DFT results

formula, symmetry, system, functional, result
Ag₂Ga₂SeS₃, No. 5, V_Ag (q = 0), r2SCAN, M_tot(with vacancy) − M_tot(pristine) 0.00 μB
strontium orthostannate, No. 64, -, r2SCAN, ρ 5.71 g cm⁻³; energy above the lowest-energy combination of other phases -10 meV/atom; cohesive energy 5.24 eV atom⁻¹
TiGe₄O₁₀, No. 2, -, HSE06, computed smallest valence-to-conduction band separation at the same k-point 3.89 eV; computed electronic band gap E_g with SOC included 3.73 eV
Ti₃Nb₂MoB₄(012) slab, No. 10, -, RPBE, RPBE E_ad(CO) -2.23 eV
Bi₂Mg₄O₉, No. 165, Agᵢ, r2SCAN, effective volume of one added silver atom 20.6 Å3; total magnetic moment of the cell with one extra Ag atom relative to the pristine cell 0.00 μB
FeCo₈, No. 139, dilute limit of Mn doping, r2SCAN, ΔH_sol(Mn) -0.43 eV; dissolution energy of manganese at saturation 0.16 eV; relaxation volume of the Mn solute 2.1 Å3
HfZrGe4, Amm2, -, r2SCAN, shear modulus G 78 GPa; E-modulus 191 GPa
In₃Se₂S₂, No. 12, -, r2SCAN+rVV10, E_form -0.69 eV atom⁻¹
low-temperature orthorhombic lanthanum cuprate, -, -, r2SCAN, E_form -2.85 eV atom⁻¹
NaTl3Se4, P2/c, -, r2SCAN+rVV10, E_form -0.51 eV atom⁻¹
Sc₃Sb₂S(10-12) slab, No. 164, -, r2SCAN, r2SCAN-calculated energy of nondissociative adsorption of NH₃ -1.08 eV
niobium oxide dibromide, No. 71, spin-unpolarized, r2SCAN, E_form -1.77 eV atom⁻¹
Ca₂Ni₂Cu, No. 71, -, r2SCAN, E_form -0.10 eV atom⁻¹
Sc2TiN3, I4/mmm, -, r2SCAN+rVV10, magnetic moment 0.00 μB per atom
InGeTe2, R-3m, (10-14) surface, r2SCAN+rVV10, work function Φ 4.45 eV
calcium tungstate, No. 15, -, r2SCAN, magnetic moment 0.00 μB per atom